Formula, Symmetry, System, Method, Remark, Result
valentinite (O₃Sb₂), -, "N_O center, 8e site at (0.15, 0.06, 0.86), most favorable growth conditions for the defect", r²SCAN with HSE06 band edges, -, formation energy with Fermi level in mid gap 2.00 eV
FeNb₆W, I4/mmm, -, DFT (r2SCAN), -, mean spins by Hirshfeld partitioning (Fe) 2.14 μB
Br₂OOs, Immm, -, r²SCAN+rVV10 shifted to the HSE06 gap, -, refractive index at 589 nm 3.21
orthorhombic bismuth metasilicate (100) with an orthorhombic copper monotelluride (001) overlayer, -, -, r²SCAN+rVV10 with HSE06 band edges, this method failed a lab check: a barrier's change between two metals on one substrate, electron barrier 1.73 eV